Simulation summary

## Cd4Ni2Se3Te3 (space group No. 6)
SevenNet-l3i5 (machine-learned potential) results
formation energy per atom: -0.33 eV atom⁻¹

## InAl3Sb4 (space group No. 25), -2.25% biaxial strain in (100), no Poisson relaxation
GGA-PBE results
nearest-neighbor distance averaged over all atoms: 2.670 Å
shortest bond length from In to its first coordination sphere: 2.799 Å
largest In–ligand distance in the first coordination shell: 2.803 Å